- Al in Fm-3m, cleavage through a sheet of Cr on Al sites in the (111) plane, 3.63 Cr per nm² or 1 per 4 primitive cells of the plane, neutral cell, cut between atomic planes 2.30 Å apart: RPBE on rescaled r²SCAN geometries (remark: not checked against measurements) relaxed work of separation W$_{sep}$ (both surfaces combined) 1.643 J/m^2